Within AM05, Fe2CoNi (space group #10) (biaxially strained by -2.4% in the (100) plane) is found to have a theoretical bandgap of 0.00 eV.
Within PBE, ZnCuRh4O8 (space group #216) (biaxially strained by -2.4% in the (111) plane) (remark: doubtful) is found to have a mean in-plane stress (negative in compression) of -5.176 GPa.